Computed values

r2SCAN+rVV10 on r2SCAN geometries predicts that the recoil ejection of OH from the surface of rearranged form of amorphous HfO2 with F, then modified (added HF: 0.8 per nm²) (COM kick to OH along the outward normal, 2 O-Hf bonds to slab, group's O at depth 2.52 Å from topmost atom, A_cell = 1.19 nm², T = 0 K) (remark: not checked against measurements; a learned potential made the glass) has an unrelaxed removal energy of neutral OH (all atoms fixed) of 6.67 eV.